[the RPA on the bulk modulus (on r2SCAN's orbitals)] Cd2GeSiP4 (I-4): random phase approximation (RPA) bulk modulus B = 83.4 GPa
[the RPA on the bulk modulus (on r2SCAN's orbitals)] CuZn2AlS4 (I-42m): random phase approximation (RPA) bulk modulus B = 79.3 GPa